Formula; Space group; Method; Electric field gradient (EFG) Vzz at cobalt nuclei [×10²¹ V/m²]; EFG asymmetry parameter η at the Co site; Modulus of the cobalt nuclear quadrupole coupling e²Qq/h [MHz]; Highest nuclear quadrupole resonance frequency of cobalt [MHz]; Electric field gradient (EFG) Vzz at ruthenium nuclei [×10²¹ V/m²]; EFG asymmetry parameter η at the Ru site
La₈CoRuPt₂; P2/m, monoclinic; r2SCAN; 4.66; 0.73; 47.3; 9.57; 8.27; 0.50